Computed values

KTlCl2 in No. 160 by PBEsol → elastic stiffness constant C33 36.89 GPa, elastic stiffness constant C44 11.34 GPa, Hill-averaged Poisson ratio 0.346, polycrystalline P-wave velocity 2.659 km s⁻¹, isotropic aggregate VS 1.291 km s⁻¹, θD from elastic constants 137.5 K
Nb5S2 in No. 139 by PBEsol → elastic stiffness constant C33 161.8 GPa, elastic stiffness constant C44 12.22 GPa, Hill-averaged Poisson ratio 0.366
Mg2Pd3Sn in No. 164 by PBEsol → elastic stiffness constant C33 220.5 GPa, elastic stiffness constant C44 32.09 GPa, Hill-averaged Poisson ratio 0.358, polycrystalline P-wave velocity 4.545 km s⁻¹, isotropic aggregate VS 2.135 km s⁻¹, θD from elastic constants 283.1 K
Ba2Y2Bi2S in I4/mmm by PBEsol → elastic stiffness constant C33 82.84 GPa, elastic stiffness constant C44 10.67 GPa, Hill-averaged Poisson ratio 0.285, polycrystalline P-wave velocity 3.390 km s⁻¹, isotropic aggregate VS 1.858 km s⁻¹, θD from elastic constants 191.1 K
Y8GaSe4S3 in No. 166 by PBEsol → elastic stiffness constant C33 128.8 GPa, elastic stiffness constant C44 72.25 GPa, Hill-averaged Poisson ratio 0.256
Mg3Y3AuCu2 in No. 189 by PBEsol → elastic stiffness constant C33 81.59 GPa, elastic stiffness constant C44 37.89 GPa, Hill-averaged Poisson ratio 0.350, polycrystalline P-wave velocity 4.137 km s⁻¹, isotropic aggregate VS 1.988 km s⁻¹, θD from elastic constants 240.4 K
Zr2Ge in No. 139 by PBEsol → elastic stiffness constant C33 276.6 GPa, elastic stiffness constant C44 72.37 GPa, Hill-averaged Poisson ratio 0.286
Ti2TaZn6 in No. 191 by PBEsol → elastic stiffness constant C33 213.6 GPa, elastic stiffness constant C44 87.57 GPa, Hill-averaged Poisson ratio 0.235, polycrystalline P-wave velocity 5.434 km s⁻¹, isotropic aggregate VS 3.198 km s⁻¹, θD from elastic constants 430.9 K
La2Ir2Pt2P3 in I-4m2 by PBEsol → elastic stiffness constant C33 285.4 GPa, elastic stiffness constant C44 69.07 GPa, Hill-averaged Poisson ratio 0.304, polycrystalline P-wave velocity 4.854 km s⁻¹, isotropic aggregate VS 2.577 km s⁻¹, θD from elastic constants 328.0 K
HfSe4 in P4/mcc by PBEsol → elastic stiffness constant C33 102.0 GPa, elastic stiffness constant C44 22.93 GPa, frequency of the highest optical mode at Γ in the computed cell 234.0 cm⁻¹, Hill-averaged Poisson ratio 0.154, polycrystalline P-wave velocity 3.454 km s⁻¹, isotropic aggregate VS 2.209 km s⁻¹
D019 WIr3 by PBEsol → elastic stiffness constant C33 742.3 GPa, elastic stiffness constant C44 190.3 GPa, Hill-averaged Poisson ratio 0.263, polycrystalline P-wave velocity 5.539 km s⁻¹, isotropic aggregate VS 3.141 km s⁻¹, θD from elastic constants 428.4 K
YTi2Rh3 in No. 123 by PBEsol → elastic stiffness constant C33 266.9 GPa, elastic stiffness constant C44 46.10 GPa, Hill-averaged Poisson ratio 0.350, polycrystalline P-wave velocity 5.231 km s⁻¹, isotropic aggregate VS 2.513 km s⁻¹, θD from elastic constants 333.2 K
ScInGaCrO6 in No. 146 by r²SCAN → elastic stiffness constant C33 297.4 GPa, elastic stiffness constant C44 91.45 GPa, maximum local spin moment 2.569 μ_B, formation energy referenced to the R3 phases of ScIn2CrO6 and ScGa2CrO6 4.065 meV/atom, Hill-averaged Poisson ratio 0.310, polycrystalline P-wave velocity 7.512 km s⁻¹
LaScNi2Ga2 in No. 164 by PBEsol → elastic stiffness constant C33 117.2 GPa, elastic stiffness constant C44 6.62 GPa, Hill-averaged Poisson ratio 0.406
CaZrP in No. 129 by PBEsol → elastic stiffness constant C33 133.6 GPa, elastic stiffness constant C44 47.92 GPa, Hill-averaged Poisson ratio 0.255, polycrystalline P-wave velocity 5.741 km s⁻¹, isotropic aggregate VS 3.295 km s⁻¹, θD from elastic constants 392.1 K
VCd3Ga3 in No. 166 by HSEsol → elastic stiffness constant C33 150.0 GPa, elastic stiffness constant C44 33.12 GPa, Hill-averaged Poisson ratio 0.283, polycrystalline P-wave velocity 4.505 km s⁻¹, isotropic aggregate VS 2.480 km s⁻¹, θD from elastic constants 312.7 K
Ru5Ni3 in P3m1 by PBEsol → elastic stiffness constant C33 504.2 GPa, elastic stiffness constant C44 107.8 GPa, Hill-averaged Poisson ratio 0.301, polycrystalline P-wave velocity 6.404 km s⁻¹, isotropic aggregate VS 3.419 km s⁻¹, θD from elastic constants 491.0 K
Ti5S4 in No. 87 by PBEsol → elastic stiffness constant C33 206.6 GPa, elastic stiffness constant C44 75.12 GPa, Hill-averaged Poisson ratio 0.276, polycrystalline P-wave velocity 6.471 km s⁻¹, isotropic aggregate VS 3.601 km s⁻¹, θD from elastic constants 474.9 K
CaYSe2 in No. 123 by HISS → elastic stiffness constant C33 165.0 GPa, elastic stiffness constant C44 33.03 GPa, Hill-averaged Poisson ratio 0.235
CaPd4Sn2 in I4/mcm by PBEsol → elastic stiffness constant C33 170.5 GPa, elastic stiffness constant C44 42.88 GPa, Hill-averaged Poisson ratio 0.404, polycrystalline P-wave velocity 4.197 km s⁻¹, isotropic aggregate VS 1.682 km s⁻¹, θD from elastic constants 211.8 K
TiCr6P4 in No. 187 by PBEsol → elastic stiffness constant C33 293.7 GPa, elastic stiffness constant C44 112.6 GPa, Hill-averaged Poisson ratio 0.388
La2Ni2O5 in No. 84 by PBEsol → elastic stiffness constant C33 302.4 GPa, elastic stiffness constant C44 52.02 GPa, Hill-averaged Poisson ratio 0.314, polycrystalline P-wave velocity 5.800 km s⁻¹, isotropic aggregate VS 3.018 km s⁻¹, θD from elastic constants 429.7 K
BaSrTlInI6 in No. 146 by r²SCAN → elastic stiffness constant C33 15.12 GPa, elastic stiffness constant C44 5.18 GPa, formation energy referenced to the R3 phases of BaSrTl2I6 and BaSrIn2I6 0.191 meV/atom, Hill-averaged Poisson ratio 0.395, polycrystalline P-wave velocity 2.067 km s⁻¹, isotropic aggregate VS 0.861 km s⁻¹
La2Au6Al in No. 164 by PBEsol → elastic stiffness constant C33 150.5 GPa, elastic stiffness constant C44 31.95 GPa, Hill-averaged Poisson ratio 0.393, polycrystalline P-wave velocity 3.270 km s⁻¹, isotropic aggregate VS 1.373 km s⁻¹, θD from elastic constants 167.7 K